First-principles data

With HSE06, we obtain for Mg in an interstitial position (Mgᵢ) in monoclinic ordered Sc₀.₁₂₅Al₀.₈₇₅N (#8) (chemically ordered alloy) (remark: a lower state may be missing; the carriers may be the host's own; this method missed its lab check on levels) a zero phonon line (hole capture at charge +1) of 4.64 eV, a relaxation energy (hole capture at charge +1) of 1.15 eV, a mean phonon energy (hole capture at charge +1) of 72 meV, a lower bound on the Huang Rhys factor (hole capture at charge +1) of 15.8, a classical barrier to nonradiative capture (hole capture at charge +1) of 2.66 eV and an emission peak if radiative (hole capture at charge +1) of 3.49 eV.
Calculations on a Cu-on-Mo substitution (CuMo) in molybdenite (molybdenum(IV) sulfide) (#194) with r²SCAN+rVV10 with HSE06 band edges (remark: this method missed its lab check on levels) yield a zero phonon line (electron capture at charge 0) of 0.95 eV, a relaxation energy (electron capture at charge 0) of 0.03 eV and an emission width at 300 K (electron capture at charge 0) of 0.10 eV.
Calculations on C in an interstitial position (Cᵢ) in CuAu-ordered Ga₀.₅Al₀.₅As (#115) (chemically ordered alloy) with HSE06 (remark: a lower state may be missing; a charge may not be stable; this method missed its lab check on levels) yield a zero phonon line (hole capture at charge -1) of 1.22 eV and a relaxation energy (hole capture at charge -1) of 0.78 eV.
Calculations on interstitial Si in InAl7N8 (Cm) (an ordered alloy) with r²SCAN with HSE06 band edges (remark: a lower state may be missing; not converged with the cell's size) yield a zero phonon line (hole capture at charge -1) of 3.54 eV, a relaxation energy (hole capture at charge -1) of 0.33 eV, a mean phonon energy (hole capture at charge -1) of 143 meV, a classical barrier to nonradiative capture (hole capture at charge -1) of 7.79 eV and an emission width at 300 K (hole capture at charge -1) of 0.51 eV.
Calculations on a Pd-on-Mg substitution (PdMg) in B1 magnesia with HSE06 yield a zero phonon line (hole capture at charge -1) of 4.26 eV, a relaxation energy (hole capture at charge -1) of 1.32 eV, a mean phonon energy (hole capture at charge -1) of 73 meV, a lower bound on the Huang Rhys factor (hole capture at charge -1) of 18.1, a classical barrier to nonradiative capture (hole capture at charge -1) of 1.64 eV and an emission peak if radiative (hole capture at charge -1) of 2.94 eV.
With DD-RSH-CAM, we obtain for a S-on-Sb substitution (SSb) in zinc-blende aluminium antimonide (remark: this method missed its lab check on levels) a zero phonon line (hole capture at charge 0) of 1.47 eV, a relaxation energy (hole capture at charge 0) of 0.10 eV, an emission peak if radiative (hole capture at charge 0) of 1.37 eV and an emission width at 300 K (hole capture at charge 0) of 0.17 eV.
With r²SCAN with HSE06 band edges + a polaron self-interaction correction, we obtain for a Na-on-Ca substitution (NaCa) in α-calcium difluoride (remark: this method missed its lab check on levels) a zero phonon line (electron capture at charge 0) of 6.82 eV, a relaxation energy (electron capture at charge 0) of 2.96 eV, a mean phonon energy (electron capture at charge 0) of 51 meV, a lower bound on the Huang Rhys factor (electron capture at charge 0) of 58.0, a classical barrier to nonradiative capture (electron capture at charge 0) of 1.26 eV and an emission width at 300 K (electron capture at charge 0) of 1.05 eV.
Calculations on a Ta-on-B substitution (TaB) in hexagonal boron nitride with DD-RSH-CAM yield a zero phonon line (hole capture at charge 0) of 3.80 eV, a relaxation energy (hole capture at charge 0) of 0.52 eV, a mean phonon energy (hole capture at charge 0) of 118 meV, a lower bound on the Huang Rhys factor (hole capture at charge 0) of 4.4, a classical barrier to nonradiative capture (hole capture at charge 0) of 5.17 eV and an emission peak if radiative (hole capture at charge 0) of 3.28 eV.
Calculations on a Mo-on-Al substitution (MoAl) in cubic ordered In₀.₇₅Al₀.₂₅As (#215) (chemically ordered alloy) with DD-RSH-CAM yield a zero phonon line (hole capture at charge 0) of 0.96 eV, a relaxation energy (hole capture at charge 0) of 0.23 eV, a mean phonon energy (hole capture at charge 0) of 21 meV, a lower bound on the Huang Rhys factor (hole capture at charge 0) of 11.0, a classical barrier to nonradiative capture (hole capture at charge 0) of 0.58 eV and an emission peak if radiative (hole capture at charge 0) of 0.73 eV.
Calculations on Mo on Al's site in YAG (Y3Al5O12) (Ia-3d) (on the 16a site with 6 O neighbours at a mean 1.92 Å) with DD-RSH-CAM yield a zero phonon line (hole capture at charge 0) of 4.45 eV, a relaxation energy (hole capture at charge 0) of 1.19 eV, a mean phonon energy (hole capture at charge 0) of 82 meV, a lower bound on the Huang Rhys factor (hole capture at charge 0) of 14.5, a classical barrier to nonradiative capture (hole capture at charge 0) of 2.23 eV and an emission peak if radiative (hole capture at charge 0) of 3.26 eV.
With HSE06, we obtain for a B-on-N substitution (BN) in orthorhombic silicon carbodiimide nitride (Si₂CN₄) (#41) (Wyckoff 8b site, 1-fold coordinated by C, mean neighbour distance 1.21 Å) a zero phonon line (hole capture at charge 0) of 3.06 eV, a relaxation energy (hole capture at charge 0) of 2.49 eV, a mean phonon energy (hole capture at charge 0) of 60 meV, a lower bound on the Huang Rhys factor (hole capture at charge 0) of 41.4 and a classical barrier to nonradiative capture (hole capture at charge 0) of 0.03 eV.
With r²SCAN with HSE06 band edges, we obtain for interstitial Ni in cubic SrTiO3 (Pm-3m) (remark: a lower state may be missing) a zero phonon line (electron capture at charge +3) of 2.44 eV, a relaxation energy (electron capture at charge +3) of 0.80 eV, a mean phonon energy (electron capture at charge +3) of 79 meV, a lower bound on the Huang Rhys factor (electron capture at charge +3) of 10.1, a classical barrier to nonradiative capture (electron capture at charge +3) of 0.84 eV and an emission width at 300 K (electron capture at charge +3) of 0.62 eV.
Calculations on W on Y's site in YAl3N4 (Cm) (an ordered alloy) with r²SCAN with HSE06 band edges (remark: an unsure finite-size correction) yield a zero phonon line (electron capture at charge +3) of 2.05 eV, a relaxation energy (electron capture at charge +3) of 0.66 eV, a mean phonon energy (electron capture at charge +3) of 95 meV, a lower bound on the Huang Rhys factor (electron capture at charge +3) of 6.9, a classical barrier to nonradiative capture (electron capture at charge +3) of 0.72 eV and an emission width at 300 K (electron capture at charge +3) of 0.61 eV.
Calculations on In on As's site in monoclinic As2Se3 (P21/c) (on the 4e site with 3 Se neighbours at a mean 2.42 Å) with DD-RSH-CAM (remark: a lower state may be missing; a charge may not be stable) yield a zero phonon line (hole capture at charge -1) of 1.97 eV, a relaxation energy (hole capture at charge -1) of 0.57 eV, a mean phonon energy (hole capture at charge -1) of 13 meV, a lower bound on the Huang Rhys factor (hole capture at charge -1) of 44.5, a classical barrier to nonradiative capture (hole capture at charge -1) of 0.85 eV and an emission peak if radiative (hole capture at charge -1) of 1.40 eV.
Calculations on a Ge-on-Hf substitution (GeHf) in hafnon (hafnium orthosilicate) with r²SCAN with HSE06 band edges yield a zero phonon line (hole capture at charge -2) of 3.84 eV, a relaxation energy (hole capture at charge -2) of 1.07 eV, a mean phonon energy (hole capture at charge -2) of 75 meV, a lower bound on the Huang Rhys factor (hole capture at charge -2) of 14.3, a classical barrier to nonradiative capture (hole capture at charge -2) of 1.79 eV and an emission width at 300 K (hole capture at charge -2) of 0.70 eV.
With r²SCAN with HSE06 band edges + a polaron self-interaction correction, we obtain for a La-on-Hf substitution (LaHf) in triclinic ordered Hf₀.₅Zr₀.₅O₂ (#2) (chemically ordered alloy) (remark: a charge may not be stable; this method missed its lab check on levels) a zero phonon line (electron capture at charge 0) of 4.42 eV, a relaxation energy (electron capture at charge 0) of 1.25 eV, a mean phonon energy (electron capture at charge 0) of 68 meV, a lower bound on the Huang Rhys factor (electron capture at charge 0) of 18.5, a classical barrier to nonradiative capture (electron capture at charge 0) of 2.00 eV and an emission width at 300 K (electron capture at charge 0) of 0.74 eV.
With DD-RSH-CAM, we obtain for an As-on-O substitution (AsO) in alpha-quartz silicon dioxide (remark: this method missed its lab check on levels) a zero phonon line (hole capture at charge -1) of 7.28 eV, a relaxation energy (hole capture at charge -1) of 1.02 eV, a mean phonon energy (hole capture at charge -1) of 93 meV, a lower bound on the Huang Rhys factor (hole capture at charge -1) of 11.0, a classical barrier to nonradiative capture (hole capture at charge -1) of 9.61 eV and an emission peak if radiative (hole capture at charge -1) of 6.26 eV.
Calculations on interstitial Mo in gamma-InSe (R3m) with DD-RSH-CAM (remark: a lower state may be missing; this method missed its lab check on levels) yield a zero phonon line (hole capture at charge +1) of 0.86 eV, a relaxation energy (hole capture at charge +1) of 0.22 eV, a mean phonon energy (hole capture at charge +1) of 18 meV, a lower bound on the Huang Rhys factor (hole capture at charge +1) of 11.9, a classical barrier to nonradiative capture (hole capture at charge +1) of 0.48 eV and an emission peak if radiative (hole capture at charge +1) of 0.64 eV.
With HSE06, we obtain for Mg on a lattice site (MgC) in diamond (carbon) a zero phonon line (hole capture at charge -2) of 2.95 eV, a relaxation energy (hole capture at charge -2) of 0.11 eV, a mean phonon energy (hole capture at charge -2) of 140 meV, a lower bound on the Huang Rhys factor (hole capture at charge -2) of 0.8, a classical barrier to nonradiative capture (hole capture at charge -2) of 18.82 eV and an emission peak if radiative (hole capture at charge -2) of 2.84 eV.
With r²SCAN+rVV10 with HSE06 band edges, we obtain for a C-on-Se substitution (CSe) in alpha-germanium monoselenide (#62) a zero phonon line (electron capture at charge 0) of 1.09 eV and a relaxation energy (electron capture at charge 0) of 1.15 eV.
Calculations on a Mo-on-Nb substitution (MoNb) in B-niobia (#15) with DD-RSH-CAM yield a zero phonon line (hole capture at charge 0) of 3.29 eV, a relaxation energy (hole capture at charge 0) of 1.22 eV, a mean phonon energy (hole capture at charge 0) of 84 meV, a lower bound on the Huang Rhys factor (hole capture at charge 0) of 14.7, a classical barrier to nonradiative capture (hole capture at charge 0) of 0.87 eV and an emission peak if radiative (hole capture at charge 0) of 2.07 eV.
Calculations on a Si-on-Ga substitution (SiGa) in zinc-blende gallium(III) phosphide with HSE06 (remark: not converged with the cell's size; this method missed its lab check on levels) yield a zero phonon line (hole capture at charge 0) of 2.09 eV, a relaxation energy (hole capture at charge 0) of 0.23 eV, a mean phonon energy (hole capture at charge 0) of 38 meV, a lower bound on the Huang Rhys factor (hole capture at charge 0) of 6.0, a classical barrier to nonradiative capture (hole capture at charge 0) of 3.79 eV and an emission peak if radiative (hole capture at charge 0) of 1.86 eV.
With r²SCAN with HSE06 band edges, we obtain for a B-on-Si substitution (BSi) in β-trisilicon tetranitride (remark: this method missed its lab check on levels) a zero phonon line (electron capture at charge 0) of 4.73 eV, a relaxation energy (electron capture at charge 0) of 0.81 eV, a mean phonon energy (electron capture at charge 0) of 93 meV, a lower bound on the Huang Rhys factor (electron capture at charge 0) of 8.6, a classical barrier to nonradiative capture (electron capture at charge 0) of 4.79 eV and an emission width at 300 K (electron capture at charge 0) of 0.66 eV.
With r²SCAN+rVV10 with HSE06 band edges, we obtain for a H-on-Sb substitution (HSb) in zinc-blende gallium(III) antimonide (remark: an unsure finite-size correction) a zero phonon line (hole capture at charge -1) of 0.57 eV, a relaxation energy (hole capture at charge -1) of 0.29 eV, a mean phonon energy (hole capture at charge -1) of 20 meV, a lower bound on the Huang Rhys factor (hole capture at charge -1) of 14.4 and a classical barrier to nonradiative capture (hole capture at charge -1) of 0.07 eV.